DFT results

amorphous mixed oxide of indium, gallium and zinc in the atomic proportions 5:1:3, Zn atom (bonded to 4 O; 2.87 Å from the defect) at an O vacancy (charge 0; the missing O was bonded to 2 In and 2 Zn; nearest metals Zn at 1.5 Å, In at 1.9 Å, In at 2.0 Å, Zn at 2.9 Å and Zn at 3.5 Å) by r²SCAN (remark: such values missed their lab check; a learned potential made the glass; the structure isn't a minimum in HSE06) → QCC C_Q for Zn-67 21.5 MHz, η_Q 0.32
amorphous oxide of Ga and Zn in the atomic ratio 2:1, Zn atom (bonded to 4 O; 3.56 Å from the defect) at an O vacancy (charge 0; the missing O was bonded to 2 Ga and 1 Zn; nearest metals Ga at 1.2 Å, Ga at 1.5 Å, Zn at 2.7 Å, Ga at 3.5 Å and Zn at 3.6 Å) by LAK on r2SCAN geometries (remark: such values missed their lab check; a learned potential made the glass; includes a lasting rearrangement of the glass; the sign means little, as η is near 1) → QCC C_Q for Zn-67 10.6 MHz
amorphous oxide of Ga and Zn in the atomic ratio 5:1, Zn atom (with a share of the trapped electrons; neighbours O at 1.93, 2.00 and 2.12 Å; nearest metal Ga at 2.58 Å; 1.67 Å from the defect) at an O vacancy with one H 2.4 Å away (charge -1; as H on metal; the missing O was bonded to 2 Ga and 1 Zn; the metals nearest to the vacant site are Ga at 1.5 Å, Zn at 1.7 Å, Ga at 2.1 Å, Ga at 2.6 Å and Ga at 2.9 Å) by r²SCAN (remark: such values missed their lab check; a learned potential made the glass; metals trap two of the electrons; the sign means little, as η is near 1) → QCC C_Q for Zn-67 12.9 MHz, η_Q 0.99
amorphous mixed oxide of indium, gallium and zinc in the atomic proportions 3:1:2, Zn atom (bonded to 5 O; 3.16 Å from the defect) at an O vacancy holding one H (charge -1; as H on metal; the missing O was bonded to 3 In; nearest metals In at 1.9 Å, In at 2.2 Å, In at 2.2 Å, Zn at 3.5 Å and Zn at 3.5 Å) by LAK on r2SCAN geometries (remark: such values missed their lab check; a learned potential made the glass; it may ionize in a larger cell; metals trap two of the electrons, and in HSE06 such forms are almost never as stable as charge +1; includes a lasting rearrangement of the glass; the sign means little, as η is near 1) → QCC C_Q for Zn-67 -7.1 MHz
amorphous oxide of In and Zn in the atomic ratio 1:2, Zn atom (bonded to 4 O at 1.94 to 2.01 Å) (the higher in coupling of 2 such), defect-free, quenched sample 7 by r2SCAN with semicore states (remark: such values missed their lab check; a learned potential made the glass) → QCC C_Q for Zn-67 -16.6 MHz
amorphous mixed oxide of indium, gallium and zinc in the atomic proportions 2:1:3, Zn atom (bonded to 5 O; 3.80 Å from the defect) at an O vacancy holding one H (charge -1; as H on metal; the missing O was bonded to 1 In, 1 Ga and 1 Zn; nearest metals Zn at 1.7 Å, Ga at 1.7 Å, In at 2.3 Å, In at 2.8 Å and Zn at 3.2 Å) by r²SCAN (remark: such values missed their lab check; a learned potential made the glass; it may ionize in a larger cell; metals trap two of the electrons, and in HSE06 such forms are almost never as stable as charge +1; the sign means little, as η is near 1) → QCC C_Q for Zn-67 -6.2 MHz, η_Q 0.96
amorphous oxide of In and Zn in the atomic ratio 1:3, Zn atom (bonded to 4 O; 2.34 Å from the defect) at interstitial H (charge +1; as a hydroxyl; nearest metals Zn at 2.3 Å, Zn at 2.5 Å, In at 2.8 Å, In at 2.8 Å and In at 3.0 Å) by r²SCAN (remark: such values missed their lab check; a learned potential made the glass; includes a lasting rearrangement of the glass; the sign means little, as η is near 1) → QCC C_Q for Zn-67 11.3 MHz, η_Q 0.90
amorphous mixed oxide of indium, gallium and zinc in the atomic proportions 3:2:1, Zn atom (bonded to 4 O at 1.90 to 2.09 Å), defect-free, quenched sample 6 by r2SCAN with semicore states (remark: such values missed their lab check; a learned potential made the glass) → QCC C_Q for Zn-67 22.5 MHz
amorphous mixed oxide of indium, gallium and zinc in the atomic proportions 1:3:6, Zn atom (with a share of the trapped electrons; neighbours O at 1.96, 2.02 and 2.03 Å; nearest metal Zn at 2.40 Å; 1.83 Å from the defect) at an O vacancy holding one H (charge -1; as H on metal; the missing O was bonded to 4 Zn; nearest metals Zn at 1.6 Å, Zn at 1.8 Å, Zn at 1.8 Å, Zn at 2.3 Å and Zn at 3.1 Å) by HSE06 on r2SCAN geometries (remark: such values missed their lab check; a learned potential made the glass; metals trap two of the electrons, and in HSE06 such forms are almost never as stable as charge +1) → QCC C_Q for Zn-67 22.0 MHz, η_Q 0.54
amorphous mixed oxide of indium, gallium and zinc in the atomic proportions 1:1:4, Zn atom (bonded to 4 O and 1 H; to 4 O without the defect; 1.71 Å from the defect) at an O vacancy with one H 3.0 Å away (charge -1; as H on metal; the missing O was bonded to 1 In and 2 Zn; the metals nearest to the vacant site are In at 1.5 Å, Zn at 1.7 Å, Zn at 2.6 Å, Ga at 3.1 Å and Zn at 3.1 Å) by r²SCAN (remark: such values missed their lab check; a learned potential made the glass; metals trap two of the electrons, and in HSE06 such forms are almost never as stable as charge +1; the sign means little, as η is near 1) → QCC C_Q for Zn-67 -11.4 MHz, η_Q 0.96
amorphous In-Zn oxide (In:Zn = 1:5), Zn atom (neighbours O at 1.90, 1.93 and 2.01 Å; H at 1.82 Å; nearest metal Zn at 2.85 Å; 1.82 Å from the defect) at an O vacancy holding one H (charge +1; as H on metal; the missing O was bonded to 2 In and 2 Zn; nearest metals Zn at 2.0 Å, In at 2.2 Å, Zn at 2.3 Å, In at 2.4 Å and In at 2.8 Å) by r²SCAN (remark: such values missed their lab check; a learned potential made the glass) → QCC C_Q for Zn-67 -25.9 MHz, η_Q 0.50
amorphous Ga-Zn oxide (Ga:Zn = 1:1), Zn atom (bonded to 4 O; 3.78 Å from the defect) at an O vacancy (charge +2; the missing O was bonded to 3 Ga; nearest metals Ga at 1.8 Å, Ga at 2.2 Å, Ga at 2.5 Å, Zn at 2.9 Å and Zn at 3.8 Å) by r²SCAN (remark: such values missed their lab check; a learned potential made the glass; includes a lasting rearrangement of the glass) → QCC C_Q for Zn-67 20.1 MHz, η_Q 0.69